First-principles data

Crystal & Symmetry & System & Method & Surface energy [J/m2] \\
\hline
trigonal AgCoH6K2 & P-3m1, trigonal & (11-20) face, 8.4 Å thick layer & r2SCAN+rVV10 & 0.47 \\